At the rev-vdW-DF2 level, C14 TiZn2 [P6_3/mmc] (remark: not checked against measurements) shows a harmonic free energy of formation at 200 °C of -0.166 eV/atom, a harmonic free energy of formation at 300 °C of -0.160 eV/atom and a harmonic free energy of formation at 400 °C of -0.154 eV/atom. According to HISS, interstitial H near the interface of SiO2 on the polar faces of GaN (2.4 Å into amorphous SiO2 from interface 2, N face (000-1) of GaN against SiO2, bonded to 1 O at charge +1 and to 1 Ga at charge -1) (remark: one site in one model; shallow levels aren't counted; its depth differs with its charge) has a stable charge with the Fermi level at the VBM of GaN of 1 e and a stable charge with the Fermi level at the CBM of GaN of -1 e. At the r²SCAN-D4//ωB97X-D3(BJ) level, the gas-phase dissociative ionization e⁻ + SiMe3(iPr) → SiMe2(iPr)⁺ + CH3 + 2 e⁻ (remark: not checked against measurements) shows a thermochemical threshold energy at 0 K of 9.79 eV. At the r²SCAN+rVV10 level, fluorinated monoclinic HfO2(001) with a bridging F density of 7.6 nm⁻², after HF adsorption at 0.9 nm⁻² (1.05 nm² surface cell) (remark: the starting surface has a lower form) shows a number of broken back bonds in the cell of 0.0. At the optB88-vdW//rev-vdW-DF2 level, the reaction Ta((CH3)3CNH)(NH2)* → Ta((CH3)3CNH2)(NH)* on N-terminated ε-TaN(10-11) (remark: this method puts whole depositions too far uphill) shows a reaction energy (each species adsorbed separately) of 0.39 eV. According to r2SCAN meta-GGA, interstitial N in a stack of monoclinic HfO2(010) between Pt(111) electrodes (1.2 Å from the electrode's outer plane at interface 1, 9.4×10¹³ per cm²) (remark: one site in one model) has a number of Bader electrons that the electrode gains from the defect of -0.89, a length of the N atom's shortest bond, to Pt of 2.03 Å and a Bader charge of the N atom of -1.04 e. According to ωB97M-V//ωB97X-D3(BJ), the gas-phase dissociative electron attachment e⁻ + GeMe(OMe)2 → Ge(OMe)2⁻ + CH3 (remark: not checked against measurements) has a thermochemical threshold energy at 0 K of 0.72 eV. At the one-shot HSE06 on r²SCAN+rVV10 orbitals and geometries level, an isolated slab of 8 cation layers cleaved from bulk Fm-3m fluorite CeO2 parallel to (110) (equilibrium in-plane lattice, per-area values based on the as-cut area, adsorbate-free) (remark: not checked against measurements; the k-mesh can miss a band edge) shows an ionisation energy (mean of both faces) of 5.83 eV. According to ωB97X-D3(BJ), gaseous Zr(SiH3)Cl3 (name: trichloro(silyl)zirconium) has a Hirshfeld charge on the Zr atom of 0.56 e, a Hirshfeld charge on the silyl ligand of -0.10 e and a Hirshfeld charge on each Cl atom of -0.16 e. At the LAK on r²SCAN geometries level, an H atom (of a hydroxyl; nearest O at 1.002 and 1.61 Å; its O has Zn at 2.02 Å (which has 4 O), In at 2.20 Å (6 O), In at 2.26 Å (6 O)) at interstitial H (charge -1; as a hydroxyl; nearest metals Zn at 2.4 Å, Zn at 2.7 Å, In at 2.7 Å, In at 2.7 Å and In at 2.8 Å) in amorphous indium gallium zinc oxide with an atomic ratio of In:Ga:Zn = 1:3:6 (remark: such values missed their lab check, which had only other elements; a learned potential made the glass; metals trap two of the electrons, and in HSE06 such forms are almost never as stable as charge +1; includes a lasting rearrangement of the glass) shows a quadrupole coupling C_Q of ²H of 0.182 MHz and a field-gradient asymmetry η of 0.05. At the RPBE//rev-vdW-DF2 level, CH3C(CH2)CH2* + O* -> CH3C(CH)CH2* + OH* on Mo (321) shows an activation barrier from the separately adsorbed reactants of 1.68 eV. At the r2SCAN meta-GGA level, a Zn atom (bonded to 4 O; 2.83 Å from the defect) at an O vacancy (charge +2; the missing O was bonded to 2 In and 1 Zn; nearest metals In at 2.0 Å, In at 2.1 Å, Zn at 2.8 Å, Zn at 3.5 Å and Ga at 3.6 Å) in amorphous InGaZnO4 (remark: not checked against measurements; a learned potential made the glass; includes a lasting rearrangement of the glass; without the cell's charged background, about 0.2 eV higher per unit of positive charge; with the core hole its sign may differ) shows an initial-state Zn 1s binding-energy shift (relative to its element's mean in the defect-free film) of -0.10 eV and an initial-state Zn 1s binding-energy shift (relative to the same atom without the defect) of 0.24 eV. According to rev-vdW-DF2, O2 on Se's site in free-standing monolayer PdSe2 (pentagonal) (remark: the same atoms are lower as another defect; such values missed their lab check) has a transition level above valence band (+1/0) of -0.60 eV, a transition level below conduction band (+1/0) of 1.99 eV and a transition level relative to the vacuum level (+1/0) of -6.20 eV. According to optB88-vdW//rev-vdW-DF2, the reaction CNH* → NH* + C* on Ni/Si-terminated NiSi(010) (axes b < a < c) (remark: not checked against measurements) has a reaction energy (each species adsorbed separately) of -0.79 eV. According to rev-vdW-DF2 with HSE06 band edges, substitutional Br in Si (chemical potentials referenced to the elemental phases) (remark: not checked against measurements) has a formation energy with Fermi level in mid gap of 2.64 eV and a most stable charge with Fermi level in mid gap of 1 e. At the r²SCAN-D4//PBE0-D3(BJ) level, the gas-phase reaction MoH6 → MoH5 + H (remark: not checked against measurements) shows a bond dissociation enthalpy at 298 K of 253.8 kJ/mol. At the r²SCAN+rVV10//rev-vdW-DF2 level, the dissociation of adsorbed Al(CH3CH(CH2)CH3)(CH3) into adsorbed Al(CH3CH(CH2)CH3) and CH3 on Al-terminated Al3Ti(110) (remark: this method puts whole depositions too far uphill) shows a reaction energy (each species adsorbed separately) of 0.07 eV. At the r²SCAN ΔSCF on r²SCAN+rVV10 geometries level, a surface Ru atom (bonded to H and 9 Ru; 1.2 Å below the adsorbate-free surface's top heavy atom; one of 2 alike) beside intact adsorbed SiMe2(NMe2)2 on Ru(0001)-(2×2) with 0.25 ML of O in hcp sites (coverage = 0.99/nm2) (remark: its lab check passed, but had no case like this) shows a core-level Ru 3d5/2 binding energy (from the Fermi level, calibrated to one measured line) of 279.56 eV, a core-level Ru 3d5/2 binding-energy shift (relative to the substrate's own line) of -0.44 eV, an initial-state part of the Ru 3d5/2 shift (relative to the substrate's own line) of -0.41 eV and a final-state (screening) part of the Ru 3d5/2 shift (relative to the substrate's own line) of -0.03 eV. At the PBEsol on HSE06 geometries level, the C-H pair (C_N–H_i) in AlN (charge +1, spin 1/2, about Cs symmetry, nucleus: N with 4 Al at 1.84 to 1.92 Å, 3.18 Å from the atom with the most spin) shows an isotropic ¹⁴N hyperfine coupling a of 1.64 MHz, an axial ¹⁴N hyperfine coupling b (A∥ = a + 2b) of 2.76 MHz, a quadrupole coupling eQVzz/h of ¹⁴N of 0.33 MHz and a net spin on the atom (in its Voronoi cell) of 0.052 electrons. At the r²SCAN+rVV10 level, a surface Al atom (bonded to 3 O, and to F of the adsorbate; 0.2 Å above the adsorbate-free surface's top heavy atom) beside intact adsorbed octafluorocyclobutane on bare, unpassivated (0001) surface of the α polymorph of Al2O3 (coverage = 0.73/nm2) shows a shortest bond length Al-O of 1.69 Å, a longest bond length Al-O of 1.70 Å and a bond length Al-F (to the adsorbate) of 2.06 Å. At the r²SCAN-D4//ωB97X-D3(BJ) level, the gas-phase dissociative ionization e⁻ + WOF4(NHMe2) → WOF3(NHMe2)⁺ + F + 2 e⁻ (remark: not checked against measurements) shows a thermochemical threshold energy at 0 K of 12.16 eV. At the r²SCAN on HSE06 geometries level, a Ni atom occupying a Zn lattice site in ZnO (charge +1, spin 3/2, about C3v symmetry, nucleus: O with 4 Zn at 1.96 to 2.00 Å, 3.22 Å from the atom with the most spin) (remark: in a test radical the isotropic part was over 25% off the all-electron value) shows an isotropic ¹⁷O hyperfine coupling a of 0.85 MHz and an axial ¹⁷O hyperfine coupling b (A∥ = a + 2b) of -0.12 MHz. According to HSE06 hybrid DFT, the O-O pair (O_i–O_i) in beta-Si3N4 (lowest formation energy configuration for each q) (remark: not checked against measurements) has a change in formation energy at a hydrostatic volume change of -1.5% (charge -2, Fermi level at the valence band top) of 274 meV, a change in formation energy at a hydrostatic volume change of +1.5% (charge -2, Fermi level at the valence band top) of -279 meV, a change in formation energy at -2% biaxial strain in the (001) plane (charge -2, Fermi level at the valence band top) of 558 meV, a change in formation energy at +2% biaxial strain in the (001) plane (charge -2, Fermi level at the valence band top) of -661 meV, a change in formation energy at -1% strain under uniaxial stress along [100] in the most favourable orientation (charge -2, Fermi level at the valence band top) of 10 meV and a change in formation energy at +1% strain under uniaxial stress along [100] in the most favourable orientation (charge -2, Fermi level at the valence band top) of -176 meV. According to r2SCAN meta-GGA, cleavage on the (211) plane of Cu [Fm-3m] (interlayer spacing 0.73 Å at the cleavage plane) has a rigid separation energy (at a rigid opening of 0.15 Å) of 0.108 J/m², a rigid separation energy (at a rigid opening of 0.3 Å) of 0.359 J/m², a rigid separation energy (at a rigid opening of 0.45 Å) of 0.674 J/m², a rigid separation energy (at a rigid opening of 0.53 Å) of 0.852 J/m², a rigid separation energy (at a rigid opening of 0.6 Å) of 1.008 J/m² and a rigid separation energy (at a rigid opening of 0.8 Å) of 1.440 J/m².